Simulation summary

Crystal; Theory; Remark; ΔH_rxn at 298 K [kJ/mol]; Entropy change of the reaction at 298 K and 1 bar [J/(mol K)]
gas-phase reaction Al(CH3)Cl2 → AlCl2 + CH3; PBE0-D3(BJ); not checked against measurements; 336.8; 153